At the r2SCAN+rVV10 level, Mg4Rh2AgAuSb4 (I-4) shows a bulk modulus of 88 GPa.

According to HSE06+D3, LaBP2 (I-42d) has a magnetic moment of 0.00 μB/atom.

According to LDA, AcNiIrGa2 (P4/nmm) has a shear modulus of 46 GPa and a Young's modulus of 123 GPa.

According to r2SCAN+U, NiMnAl2O6 (R3) has a bulk modulus of 233 GPa.

According to r²SCAN, MgNi4In (F-43m) has a formation energy of -0.13 eV/atom.

At the r2SCAN+rVV10 level, the (11-3) surface of LiGdHg7Zn7Se8S8 (Cm) shows a surface energy of 0.50 J/m2.

According to the study of adsorption in BEEF-vdW (on RPBE's structures), a (001)-oriented surface of CoNi2 (Cmcm) has a spread of the adsorption energy of O over BEEF-vdW's ensemble of 0.20 eV.

At the r²SCAN level, SrSi2S5 (R-3c) shows a magnetic moment of 0.00 μB/atom.

According to r2SCAN+rVV10, CuBTe (Fm-3) has a density of 5.03 g/cm³, an energy above competing phases of 249 meV/atom, a cohesive energy of 4.11 eV/atom and a states at Fermi level of 0.37 per eV per atom.

At the r²SCAN level, Fe2P-type Pt2Ge shows a bulk modulus of 187 GPa.

According to r2SCAN+rVV10, Cs2TeSe3 (P2_1/c) has a shear modulus of 6 GPa and a Young's modulus of 14 GPa.

At the HSE06 level, Cs2GaReN4 (I-4) shows a calculated band gap of 3.46 eV.

According to r²SCAN, Ba11PbBi8Te4O36 (P1) has a volume of 16.5 Å³/atom.

According to r²SCAN, Hf4Ta4GeSi8As3SeS3 (P4mm) has a magnetic moment of 0.00 μB/atom.

According to r2SCAN+rVV10, a (001)-oriented surface of (C3AsN3BrF7)(C3AsN3F8)3 (P1) has a surface energy of 0.07 J/m2.

According to RPBE, a (10-12)-oriented surface of Pa2ZrN3 (P-3m1) has an adsorption energy of N by RPBE of -1.00 eV.

At the r²SCAN level, K2Th2Se5 (Cmc21) shows a shear modulus of 10 GPa and a Young's modulus of 28 GPa.

At the r²SCAN level, pyrochlore Er2Pd2O7 shows a density of 8.57 g/cm³ and an energy above competing phases of -117 meV/atom.

According to r²SCAN, a (101)-oriented surface of ScNiSi (Pnma) has an adsorption energy of whole N2 in r2SCAN of -0.79 eV.

According to r²SCAN, TbNi3B2 (P6/mmm) has a density of 8.93 g/cm³, an energy above competing phases of 75 meV/atom and a states at Fermi level of 0.61 per eV per atom.

At the r2SCAN+U level, Ba2NiPtO6 (P31m) (no spin) shows a density of 7.19 g/cm³.

At the r²SCAN level, Y3Ag2Al7 (R-3m) shows a magnetic moment of 0.00 μB/atom.

At the r2SCAN+rVV10 level, Ti2BCl2 (R-3m) shows a volume of 16.1 Å³/atom.

According to r2SCAN+rVV10, Ba5Sr3Ca8Si8 (P4mm) has a volume of 32.5 Å³/atom.